Simulation summary

At the r2SCAN meta-GGA level, BeB2ON2 (Cmc2_1) shows a shear modulus of 281 GPa and a Young's modulus of 649 GPa. At the r2SCAN+rVV10 level, Cd4TeSe3 (Pmm2) shows a lattice thermal conductivity along a at 300 K by the Boltzmann equation in r2SCAN of 3.89 W/(m K), a lattice thermal conductivity along b at 300 K by the Boltzmann equation in r2SCAN of 3.48 W/(m K), a lattice thermal conductivity along c at 300 K by the Boltzmann equation in r2SCAN of 3.91 W/(m K), a free path beyond which half of the heat is carried at 300 K by the Boltzmann equation in r2SCAN of 99.0 nm, a mean lattice thermal conductivity with one isotope of each element at 300 K by the Boltzmann equation in r2SCAN of 3.80 W/(m K) and a share of the heat-carrying phonons' scattering that is by four-phonon collisions at 300 K by the Boltzmann equation in r2SCAN of 31.0 %. At the r2SCAN meta-GGA level, Mg2InH (P4/nmm) (spin-orbit: if heavy) shows a resistivity at 300 K of a square wire 8 nm wide in r2SCAN, with any correction for spin-orbit coupling of 14.2 μΩ cm. According to r2SCAN meta-GGA, Rb6Si8O19 (C2) has a density of 2.55 g/cm³, an energy above competing phases of 106 meV/atom and a cohesive energy of 5.58 eV/atom. At the r2SCANh level, Rb4Hf4Ge3O16 (P1) (remark: without LO-TO splitting) shows a top optical phonon of 862 cm⁻¹. At the r2SCAN meta-GGA level, RuO2H (P2_1) shows a shear modulus of 98 GPa and a Young's modulus of 256 GPa. According to r2SCAN+U, CaCu3O4 (Pm-3n) has a bulk modulus of 166 GPa. At the DFT (PBEsol) level, Co4Pt5 (I4/mmm) shows a mean spin polarisation of a current that phonons alone scatter of 81 %, a largest spin polarisation along any direction of a current that phonons alone scatter of 81 %, a size of the mean spin polarisation of a current that phonons alone scatter of 81 % and a phonon-limited resistivity at 300 K along the best direction of 6.47 μΩ cm. According to HSE06+D3, Si2As (R-3) has a volume of 20 Å³ per atom. According to r2SCAN+rVV10, alpha-PbO (P4/nmm) has an electrons' distance to the next band at their edge of 0.00 eV, a holes' least distance to the next band, among the states near their edge of 1.48 eV, a hole mass in the lightest direction of 1.12 mₑ, a hole mass in the heaviest direction of 3.24 mₑ, a distance from the holes' edge to the other spin's of 0.00 eV and a holes' distance to the next band at their edge of 1.71 eV. According to r2SCAN meta-GGA, La4YbSi3O13 (P6_3) has an energy of formation of -3.6 eV per atom. According to r2SCAN meta-GGA, Li3Mn5Ni5Ge5 (I-4m2) has a volume of 13 Å³ per atom. According to r2SCAN meta-GGA, Y8Pt8O27 (P-4m2) has an energy of formation of -2.1 eV per atom. According to r2SCAN meta-GGA, Sc6Ti2O13 (Amm2) has an electronic permittivity of 4.25, a lowest optical vibration at Γ of 80 cm⁻¹, a highest vibration at Γ, with the longitudinal shift of 837 cm⁻¹ and a mean frequency of the polar vibrations of 197 cm⁻¹. At the r2SCAN+rVV10 level, SrAs (P-62m) shows an energy of formation of -1.3 eV per atom. According to r2SCAN, of the electrons alone, at long wavelengths, alpha-Li2O has a birefringence of 0.000 and a refractive index of 1.654. As measured, it has a refractive index of 1.64 (at 590 nm).